{"compound": "wurtzite cadmium sulfide", "method": "r²SCAN+D3(BJ)-ATM", "lowest zone-center optical phonon frequency (negative if imaginary) [cm⁻¹]": 40.99, "mean clamped-ion dielectric constant": 5.393, "orientationally averaged refractive index in the long-wavelength limit": 2.322, "experimental value": "electronic permittivity = 5.4 (wurtzite), refractive index = 2.32"}
{"compound": "yttrium fluorosulfide", "space_group": "Pnma, orthorhombic", "system": "-3% biaxial strain parallel to (001)", "method": "r²SCAN+D3(BJ)", "lowest zone-center optical phonon frequency (negative if imaginary) [cm⁻¹]": 42.08, "mean clamped-ion dielectric constant": 4.295, "orientationally averaged refractive index in the long-wavelength limit": 2.072}
{"compound": "NaIn₂SbTe₂", "space_group": "I4̄m2, tetragonal", "method": "r²SCAN", "lowest zone-center optical phonon frequency (negative if imaginary) [cm⁻¹]": 31.75}
{"compound": "ordered Ga₀.₆Al₀.₄N", "space_group": "I4̄m2, tetragonal", "method": "HSE", "lowest zone-center optical phonon frequency (negative if imaginary) [cm⁻¹]": 142.3}
{"compound": "Ba2NF", "space_group": "R-3m", "system": "at 8 GPa", "method": "r²SCAN+D4", "lowest zone-center optical phonon frequency (negative if imaginary) [cm⁻¹]": 77.05}
{"compound": "gamma-Sr₂GeSe₄", "system": "-0.75% biaxial strain parallel to (001)", "method": "GGA-PBEsol", "lowest zone-center optical phonon frequency (negative if imaginary) [cm⁻¹]": 37.77, "mean clamped-ion dielectric constant": 6.556, "orientationally averaged refractive index in the long-wavelength limit": 2.560}
{"compound": "SnPb₃Se₂Te₂", "space_group": "Fmm2, orthorhombic", "method": "LDA", "lowest zone-center optical phonon frequency (negative if imaginary) [cm⁻¹]": -25.70}
{"compound": "V₃W₅", "space_group": "Im3̄m, cubic", "system": "-0.75% biaxial strain parallel to (110)", "method": "PET-OMat-S (machine-learned potential)", "lowest zone-center optical phonon frequency (negative if imaginary) [cm⁻¹]": 141.6}
{"compound": "TaNbRh₂Pt₂Zn₂", "space_group": "C222, orthorhombic", "method": "r²SCAN", "lowest zone-center optical phonon frequency (negative if imaginary) [cm⁻¹]": 81.14}
{"compound": "kotulskite (palladium monotelluride)", "method": "r²SCAN", "lowest zone-center optical phonon frequency (negative if imaginary) [cm⁻¹]": 72.82}
{"compound": "Cu₂B₂S₃Se", "space_group": "C2, monoclinic", "method": "GGA-PBEsol", "lowest zone-center optical phonon frequency (negative if imaginary) [cm⁻¹]": 86.13, "mean clamped-ion dielectric constant": 9.041, "orientationally averaged refractive index in the long-wavelength limit": 3.007}
{"compound": "half-Heusler HfPtGe", "space_group": "F4̄3m, cubic", "system": "under uniaxial strain of +2.4% in the [001] direction", "method": "LDA", "lowest zone-center optical phonon frequency (negative if imaginary) [cm⁻¹]": 167.0}
{"compound": "InAl3N2As2", "space_group": "P3m1", "system": "at 20 GPa", "method": "PET-MAD-S 1.6 (machine-learned potential)", "lowest zone-center optical phonon frequency (negative if imaginary) [cm⁻¹]": 36.26}
{"compound": "CdNbPt₂", "space_group": "P4/mmm, tetragonal", "method": "LDA", "lowest zone-center optical phonon frequency (negative if imaginary) [cm⁻¹]": 88.89}
{"compound": "27R-silicon carbide", "space_group": "R3m, rhombohedral", "system": "under uniaxial strain of +3% in the [11̄00] direction", "method": "non-SCC DFTB (tight binding)", "lowest zone-center optical phonon frequency (negative if imaginary) [cm⁻¹]": 94.74}
{"compound": "La₂Pt₂O₃N", "space_group": "Fmmm, orthorhombic", "method": "MACE-MPA-0 (machine-learned potential)", "remark": "doubtful: it relaxed to a cell whose proportions differ from the given one's by over 8%", "lowest zone-center optical phonon frequency (negative if imaginary) [cm⁻¹]": -273.2}